Q: What does r²SCAN+U give for Sr3Fe3SbSi2O14 in P321?
A: The effective density of states for holes at T = 300 K is 9.8e+19 cm⁻³, the energy separation to the next valence band of the same spin is 0.15 eV and the absolute energy difference between the majority- and minority-spin VBMs is 0.19 eV.